Computed values

## Cs2LiInBr6 (Fm-3m), at 1.5 GPa
SevenNet-l3i5 (machine-learned potential) results
atomic volume: 32 Å3/atom

## Se1 Te2 Zn3 (Cmc21)
PBE results
atomic volume: 27 Å3/atom

## Pb2Mn3O8 (R-3m)
PBE+U results
length of lattice vector a: 5.943 Å
lattice constant c: 17.95 Å

## ordered Cd0.75Zn0.25O (Pm-3m)
r²SCAN results
remark: doubtful
density of electronic states g(E) within roughly 0.2 eV on either side of the Fermi level: 0.018 states/eV per atom